First-principles data

With r2SCAN meta-GGA, we obtain for Mg4BeSi5F30 (space group P-1) a density ρ of 3.16 g/cc and a cohesive energy per atom of 5.05 eV atom⁻¹.
With r2SCAN+U, we obtain for CuCo3O5 (space group P3m1) a density ρ of 5.77 g/cc, an energy above the convex hull of competing phases of 241 meV atom⁻¹ and a DOS at the Fermi level of 0.23 per eV per atom.